First-principles data

With r2SCAN meta-GGA, we obtain for substitutional N on the B site (N_B) in LaMn2BSi2 in P4/mmm, tetragonal (1 in every 4 substituted) (remark: doubtful: the cells may be in different spin or electronic states, so their differences needn't come from the stated change) a lattice parameter along the a axis of 4.121 Å, a c of 5.503 Å, an average distance from the dopant site to its 4 nearest neighbors of 2.025 Å and a per-atom volume change ΔV/V_0 of 6.516 %.
Calculations on a (100)-oriented Na2TlPO4 surface in I-42m, tetragonal (11.2 Å thick) with HSE06 hybrid DFT yield an average nearest-neighbour interatomic distance of 1.882 Å, a height difference between the highest and lowest nuclei in the film of 9.875 Å and a minimum distance between any two atoms of 1.528 Å.
With r²SCAN+rVV10, we obtain for a (11-20)-oriented TlMnSbI6 surface in P312, trigonal (7.5 Å thick) (remark: doubtful: it includes the strain energy of another functional's geometry) an E_surf of 0.15 J m-2.
Calculations on the (010) surface of RbKC2 in Pnma (14.3 Å film) with SCAN+rVV10 yield an electron affinity χ of 0.58 eV.